DFT results

With RPBE, we obtain for Sn [I41/amd] (white-tin-type structure, (010)[100] shear, other stresses relaxed) (remark: the structure may change to another form before the highest stress) a true shear stress at a shear strain of 5.2% of 0.86 GPa, a true shear stress at a shear strain of 5.7% of 0.92 GPa, a true shear stress at a shear strain of 6.1% of 0.98 GPa, a true shear stress at a shear strain of 7% of 1.10 GPa, a true shear stress at a shear strain of 8.8% of 1.31 GPa and a true shear stress at a shear strain of 10.5% of 1.46 GPa.
Calculations on NbAl3 [I4/mmm] (D022 structure, shear on the (001) plane in the [010] direction, remaining stresses relaxed to zero) with DFT (r2SCAN) yield a true shear stress at a shear strain of 21% of 18.8 GPa.
Calculations on WSe2 [P63/mmc] (2H, (10-10)[-12-10] shear, all other stress components relaxed) with r²SCAN+rVV10 yield a true shear stress at a shear strain of 21% of 10.3 GPa and a true shear stress at a shear strain of 24.5% of 9.95 GPa.
Calculations on an ordered alloy with Ti substituting for 1 of 16 Si atoms in Si [Fd-3m] (cell formula Si15Ti, SG F-43m, charge 0, shear plane (111), shear direction [11-2], other σij = 0) with DFT-PBEsol (remark: the structure may change to another form before the highest stress) yield a true shear stress at a shear strain of 19.2% of 4.10 GPa, a true shear stress at a shear strain of 22.8% of 4.20 GPa, a true shear stress at a shear strain of 26.2% of 4.32 GPa and a true shear stress at a shear strain of 29.8% of 4.28 GPa.
With DFT-PBEsol, we obtain for ScN [Fm-3m] (in shear on (110) along [1-10], other stresses relaxed) a true shear stress at a shear strain of 1.4% of 2.23 GPa and a true shear stress at a shear strain of 3.5% of 5.52 GPa.
With RPBE, we obtain for NiSi2 [Fm-3m] (fluorite, sheared on the (001) plane in the [110] direction, all other stresses relaxed to zero) (remark: past the peak, where the crystal may have given way; past the first instability in r2SCAN) a true shear stress at a shear strain of 36.8% of 10.8 GPa.